{"compound": "short-circuited Mo(110)/Hf₀.₅Zr₀.₅O₂(001)/Mo(110) capacitor with a polar Pca2_1 film", "system": "8 cation planes thick, ordered alloy, bcc Mo strained to fit the film, abrupt single-domain model, polarization counted from cubic fluorite, with W in place of the metal of the electrode's first plane at its top interface, at the bottom electrode", "method": "r²SCAN+rVV10", "remark": "this method missed its lab check; includes any change in the interface's bonding", "ΔΦ_B for electrons (P away from electrode − P toward electrode) [eV]": -0.02, "effective interfacial screening length [angstrom]": -0.001}
{"compound": "clean β-Ga₂O₃(010) surface", "system": "Br atom (bonded to 2 Ga of the surface) of reacted HBr (split into Br (on Ga) and H (on O)), coverage 0.73 × 10¹⁴ cm⁻²", "method": "HSE06 ΔSCF on r²SCAN+rVV10 geometries", "remark": "its lab check passed, but had no case like this; the surface is metastable, as it has a lower form; other products may be lower", "E_B(Br 3d5/2) (adsorbate-free surface E_vac = 0, calibrated to one experimental line) [eV]": 75.77}
{"compound": "In-Ga-Zn oxide (amorphous, 5:1:3 metal atomic ratio)", "system": "O atom (bonded to 3 In and 1 Zn; 3.32 Å from the defect) at an O vacancy (charge 0; the missing O was bonded to 2 In and 2 Zn; nearest metals Zn at 1.5 Å, In at 1.9 Å, In at 2.0 Å, Zn at 2.9 Å and Zn at 3.5 Å)", "method": "DFT (r2SCAN)", "remark": "not checked against measurements; a learned potential made the glass; the structure isn't a minimum in HSE06; with the core hole its sign may differ", "ΔE_B(O 1s, initial state) with respect to the pristine-film O average [eV]": 0.30, "ΔE_B(O 1s, initial state) with respect to the same site in the defect-free cell [eV]": -0.07}
{"compound": "tetragonal STO", "system": "Al-F pair (AlTi–FO), charge +1, spin 1/2, on the O site with 4 Sr and 2 Ti at a mean 2.49 Å, about C1 symmetry, nucleus: O with 1 Al at 1.88 Å, 1 Ti at 1.90 Å and 3 Sr at 2.75 to 2.80 Å, 2.71 Å from the atom with the most spin", "method": "DD-PBE0 on HSE06 geometries", "remark": "some of the distortion may be the host's own", "isotropic hyperfine interaction with the oxygen-17 nucleus [MHz]": -1.29, "anisotropic part b of the ¹⁷O hyperfine interaction (A∥ = a_iso + 2b) [MHz]": -3.20, "C_Q(¹⁷O) [MHz]": -1.33, "local spin population from Voronoi analysis [electrons]": 0.017}
{"compound": "aqueous complex formation ([Co(H₂O)₆]^2+ + C₇H₄O₃^2- = [Co(C₇H₄O₃)(H₂O)₄] + 2 H₂O)", "system": "ligand, in any protonation state: salicylate", "method": "ωB97M-V/SMD//B3LYP-D4 with no outer waters", "remark": "this method missed its lab check; the method's mean absolute error on like measurements is 9.3 log units", "lg K for complex formation at 25 °C": 19.0, "standard free energy of reaction (ΔG°_r, 25 °C) [kJ/mol]": -108.2}
{"compound": "In-Ga-Zn oxide (amorphous, 2:3:1 metal atomic ratio)", "system": "Ga atom (bonded to 4 O; to 5 O without the defect; 2.49 Å from the defect) at an O vacancy holding two H (charge 0; as two H on metals; the missing O was bonded to 2 In and 2 Ga; nearest metals Ga at 2.2 Å, In at 2.3 Å, In at 2.4 Å, Ga at 2.5 Å and In at 3.4 Å)", "method": "LAK on r²SCAN geometries", "remark": "such values missed their lab check; a learned potential made the glass; the sign means little, as η is near 1", "NQCC C_Q for Ga-71 [MHz]": 14.4}
{"compound": "bare Ir(100) following oxygen adsorption, 3.4 × 10¹⁴ cm⁻² O added", "system": "reaction H2O(g) → O(surface) + H2(g), cell area 1.18 nm²", "method": "rev-vdW-DF2//r²SCAN+rVV10", "remark": "r2SCAN+rVV10 missed its lab check", "mean differential reaction energy over the range from zero to this coverage [eV]": 0.31}
{"compound": "(0001)-oriented α-Al₂O₃ with a hydroxylated surface (15.3 bridging OH sites/nm²)", "system": "ordered monolayer of the silanetriol C6H3F5O3Si (O-H* + R-Si(OH)3 → O-Si(OH)2R* + H2O, R = pentafluorophenyl), 3.41 molecules/nm², 2 per cell", "method": "r²SCAN+rVV10 on rev-vdW-DF2 geometries", "remark": "this kind of calculation missed its lab check; such changes were mostly too negative; the silanes aren't cross-linked", "work function shift ΔΦ on coating (vacuum-level step, excluding band bending) [eV]": 1.87}
{"compound": "hexagonal lanthana", "space_group": "P-3m1", "system": "Hf-O pair (Hf(La)–Oᵢ), +1 charge state, on the 6-fold coordinated O site (O–La = 2.73 Å)", "method": "DFT (r2SCAN)", "Bader effective charge of an individual O atom at a distance of 1.1 Å from the defect center [e]": -0.76, "Bader effective charge of an individual O atom at a distance of 2.0 Å from the defect center [e]": -1.32, "Bader effective charge of an individual O atom at a distance of 2.2 Å from the defect center [e]": -1.37, "Bader effective charge of an individual O atom at a distance of 2.3 Å from the defect center [e]": -1.42, "Bader effective charge of an individual O atom at a distance of 2.4 Å from the defect center [e]": -0.76, "Bader effective charge of an individual O atom at a distance of 2.9 Å from the defect center [e]": -1.35}
{"compound": "amorphous In-Ga-Zn oxide (In:Ga:Zn = 3:2:1)", "system": "Zn atom (bonded to 4 O at 1.90 to 2.03 Å), defect-free, quenched sample 8", "method": "LAK on r²SCAN geometries", "remark": "such values missed their lab check; a learned potential made the glass", "⁶⁷Zn quadrupole coupling constant (C_Q) [MHz]": -22.2}
{"compound": "elementary step HfCl₄(ads) + SiI₃(ads) → HfCl₃(ads) + SiClI₃(ads) on Si-terminated HfSi(210) (b < c < a axis setting)", "method": "harmonic transition-state theory on r²SCAN+rVV10//rev-vdW-DF2", "remark": "the same calculation in rev-vdW-DF2 missed its lab check on barriers; an adsorbate has partly split; a pose with a barely broken bond is lower; close to its periodic image, so may depend on the cell's size; the barrier may be too low, as DFT didn't follow the whole path; a much lower path may exist", "log10 of the reverse rate coefficient in s⁻¹ per surface site at 300 °C, for unit coverages of the reacting species": 3.3}
{"compound": "rhombohedral LAO", "system": "interstitial Ca (Caᵢ) diffusion, path: the lowest for long-range travel along one line, charge +2", "method": "DFT (r2SCAN)", "remark": "rough, as the host's stress is far from linear; a rival form or path lies close; an unconfirmed saddle; not checked against measurements", "lowest eigenvalue of the saddle-point elastic dipole tensor relative to the orientation-averaged ground state (positive for lattice expansion) [eV]": -13.3, "second-largest eigenvalue of the migration dipole tensor P_sad − ⟨P_gs⟩, ground state averaged over its orientations, positive sign for dilation [eV]": -2.3, "highest principal value of the activation elastic dipole tensor (saddle point minus orientation-averaged ground state, positive for expansion) [eV]": 27.2}
{"compound": "In-Ga-Zn oxide (amorphous, 2:1:1 metal atomic ratio)", "system": "Zn atom (bonded to 4 O at 1.89 to 2.01 Å), defect-free quenched configuration #8", "method": "LAK on r²SCAN geometries", "remark": "such values missed their lab check; a learned potential made the glass", "⁶⁷Zn quadrupole coupling constant (C_Q) [MHz]": -20.6}
{"compound": "missing O atom near the interface of Al₂O₃ on In₀.₅Ga₀.₅As(001) terminated by cations", "system": "1.0 Å into the amorphous Al2O3 from interface 1, the upper cation-terminated (001) face of In0.5Ga0.5As against Al2O3, total charge +2, reaction: H in the O vacancy + H on a nearby anion → the vacancy + H2", "method": "DFT (r2SCAN)", "remark": "one path at one site in one model; only H's modes are counted; not checked against measurements", "zero-point vibrational energy (ZPVE) correction to the forward barrier height, with H [eV]": -0.109, "ZPE correction to the forward barrier (D) [eV]": -0.077, "zero-point vibrational energy correction to the reverse activation barrier, ordinary hydrogen (¹H) [eV]": -0.023, "ΔZPE‡_rev (D) [eV]": -0.017, "zero-point energy correction to the reaction energy, with hydrogen [eV]": -0.085, "zero-point energy contribution to ΔE of reaction, with deuterium [eV]": -0.060}
{"compound": "TaP", "space_group": "I41md", "system": "free-standing 0.57 nm thick (001) film, 4 atomic layers, unlike faces with the top one Ta-terminated, with 9 N atoms/nm² adsorbed in an ordered layer on the top face, 300 K, current along the more conductive in-plane <100> axis", "method": "DFT (r2SCAN)", "remark": "not checked against measurements", "ballistic Landauer conductance per unit width at μ − E_F = -0.2 eV [G₀/nm]": 7.78, "ballistic Landauer conductance per unit width at μ − E_F = -0.1 eV [G₀/nm]": 8.25, "ballistic Landauer conductance per unit width at μ − E_F = +0.1 eV [G₀/nm]": 4.76, "ballistic Landauer conductance per unit width at μ − E_F = +0.2 eV [G₀/nm]": 3.92}
{"compound": "amorphous SiO2 on amorphous InGaZnO4 (model 2)", "system": "In atom (bonded to 1 H at 1.91 Å and 5 O at 2.08 to 2.37 Å; bonded to the added H; 2.6 Å into the amorphous InGaZnO4 from the interface) at an O vacancy with added H (charge +1; 1.0 Å into the amorphous InGaZnO4 from the interface) in a stack", "method": "hybrid DFT (HSE06)", "remark": "one small model of the interface; includes a wider rearrangement of the stack", "ground-state IAO charge of In [e]": 1.10}